Computed values

[r²SCAN] D019 SnV₃, external pressure of 4 GPa: density of states N(E) averaged over approximately EF ± 0.2 eV = 1.148 states/eV per atom